Q: What does r2SCAN meta-GGA give for CaCe2S2F4 (I4/mmm, No. 139)?
A: The formation energy is -3.65 eV per atom.

Task: estimate the r2SCAN meta-GGA result for Li4CrO5 (C2/c, No. 15).
Answer: formation energy -2.07 eV per atom

Q: What does r2SCAN+rVV10 give for YbPSe4 (P-1)?
A: The formation energy is -0.85 eV per atom.

Q: What does r2SCAN meta-GGA give for BiGaAsO6 (P-31c, No. 163)?
A: The formation energy is -1.44 eV per atom.